Computed values

crystal & symmetry & case & theory & remark & result \\
\hline
m-HfO$_{2}$ & - & nitrogen–strontium complex (N$_{O}$–Sr$_{Hf}$), net charge +3, at the O lattice position having 3 Hf atoms 2.04 to 2.14 Å away & r2SCAN & such values missed their lab check, which had only other elements & defect-induced change in the 4f binding energy of one hafnium atom 2.7 Å from the center of the defect (initial-state model, relative to the perfect crystal) 0.92 eV; defect-induced change in the 4f binding energy of one hafnium atom 3.6 Å from the center of the defect (initial-state model, relative to the perfect crystal) 0.79 eV; defect-induced change in the 4f binding energy of one hafnium atom 3.7 Å from the center of the defect (initial-state model, relative to the perfect crystal) 0.62 eV \\
amorphous In-Ga-Zn-O (In:Ga:Zn = 1:4:1) & - & Ga atom (with a share of the trapped electrons; neighbours O at 1.90, 1.91 and 1.93 Å; nearest metal In at 2.68 Å; 3.85 Å from the defect) at interstitial H (charge -1; as a hydroxyl; nearest metals Ga at 2.5 Å, In at 2.7 Å, In at 2.8 Å, In at 3.2 Å and Ga at 3.2 Å) & HSE06 on r2SCAN geometries & such values missed their lab check; a learned potential made the glass; metals trap two of the electrons, and in HSE06 such forms are almost never as stable as charge +1 & C_Q (e²qQ/h) of ⁷¹Ga -21.1 MHz; EFG tensor asymmetry 0.27 \\
Ga$_{2}$O$_{3}$ in the amorphous state & - & Ga atom (bonded to 4 O; 3.64 Å from the defect) at an O vacancy (charge 0; the missing O was bonded to 2 Ga; nearest metals Ga at 1.4 Å, Ga at 1.6 Å, Ga at 2.7 Å, Ga at 3.6 Å and Ga at 3.6 Å) & r2SCAN & not checked against measurements; a learned potential made the glass; with the core hole its sign may differ & initial-state Ga 1s core-level shift (CLS) from the mean Ga binding energy in the defect-free film 0.07 eV; initial-state Ga 1s core-level binding energy shift relative to the same atom in the defect-free structure 0.09 eV \\
step CH$_{4}$* → CH$_{3}$* + H* on CH$_{3}$-precovered IrAl(110) (Al/Ir termination, 7.8 CH$_{3}$ nm⁻²) & - & in-plane cell area 1.02 nm² & r2SCAN+rVV10//rev-vdW-DF2 & not checked against measurements & energy of reaction with all species adsorbed separately 0.85 eV \\
Pd2Si & P-62m & Hf on Pd's site, the lowest of the inequivalent sites & PBEsol on r2SCAN geometries & not checked against measurements; the whole cell distorts, so it may depend on the cell's size & heat of solution of hafnium (references: bulk Hf and bulk Pd) -0.12 eV \\
SnS-structured monolayer PbGeSSe with Ge and Se uppermost and Pb and S lowermost & - & coherent polarization switching at fixed lattice, s = path length over all atoms & r2SCAN+rVV10 & not checked against measurements & metal-atom polar displacement along the armchair axis (s = 0.7 Å) -0.19 Å; metal-atom polar displacement along the armchair axis (s = 0.83 Å) -0.28 Å; metal-atom polar displacement along the armchair axis (s = 0.94 Å) -0.34 Å \\
initially clean Ir(100) after adsorption of 20.4 Cl atoms per nm² & - & reaction 1/2 Cl2(g) → Cl(surface), surface area of 1.18 nm² per cell & RPBE//r2SCAN+rVV10 & r2SCAN+rVV10 missed its lab check; a rebuilt layer, which a real surface needn't reach; r2SCAN+rVV10's magnetism here may be an artefact & mean differential reaction energy over the range from zero to this coverage -0.63 eV; average ΔE of reaction over the coverage range from 13.6 per nm² to the present coverage -0.06 eV \\
Ge-Ge oxidation in GeH(GeH$_{3}$)(SiH$_{3}$)-GeH$_{3}$ (SiGe model cluster) by H$_{2}$O$_{2}$(aq) & - & microsolvated by 3 additional waters, 1 mol/L etchant, concerted oxidation & ωB97M-V/SMD//B3LYP-D4 & this method missed its lab check & TS free energy vs. isolated reactants (2 new Ge-O bonds, Ge-Ge and O-O cleaved) at 25 °C 172.8 kJ mol⁻¹ \\
bare Co(0001) surface & - & ordered monolayer of the carboxylic acid C12H25NO2 (R-COOH → RCOO* + ½ H2, R = 11-aminoundecyl), packing density 5.44 molecules/nm², 2 per supercell & optB88-vdW on rev-vdW-DF2 geometries & this kind of calculation missed its lab check; such changes were mostly too negative; noisy by about 0.05 eV & coating-induced work function change -2.30 eV \\
AlN & - & beryllium on the aluminum site (Be$_{Al}$), net spin moment: 1 μB for charge 0, 0 μB for charge -1 & HISS & the carrier changes its orbital on the way; from an extrapolated curve; such barriers missed their lab check, and real ones can be far lower & classical activation energy for hole capture at charge -1, from the CC diagram 0.00 eV \\
4H-CSi & P6$_{3}$mc, hexagonal & sulfur–vacancy complex (S$_{C}$–V$_{C}$), 4H polytype, charge +1, spin 1/2, on the hexagonal site of C and the quasi-cubic site of C, about Cs symmetry, nucleus: Si with 4 C at 1.87 to 1.90 Å, 3.07 Å from the atom with the most spin, mean of 2 alike & PBEsol on HSE06 geometries & rough, as it's sensitive to the k-mesh; the isotropic part lacks core polarization & A$_{iso}$(²⁹Si) -6.59 MHz; silicon-29 dipolar hyperfine coupling constant (A∥ − A$_{iso}$)/2 -2.51 MHz \\
orthorhombic Si$_{2}$Ti & Fddd, orthorhombic & free-standing (001) slab, 2.98 nm thick,, a shortest and c longest, 14 atomic planes, 5.1 ordered N adatoms per nm² on the top side, I ∥ [100] at 300 K & RPBE on rescaled r2SCAN geometries & not checked against measurements; functionals differ widely on its moments & ballistic electrical conductance per unit width with a rigid -0.2 eV shift of the Fermi level 23.4 G₀/nm; ballistic electrical conductance per unit width with a rigid -0.1 eV shift of the Fermi level 21.7 G₀/nm; ballistic electrical conductance per unit width with a rigid +0.1 eV shift of the Fermi level 19.8 G₀/nm; ballistic electrical conductance per unit width with a rigid +0.2 eV shift of the Fermi level 19.9 G₀/nm \\